compound & space group & method & volume per atom [Å³ per atom] \\
\hline
Mn$_2$NbHf & Fm$\bar{3}$m, #225 & DFT (PBEsol) & 14 \\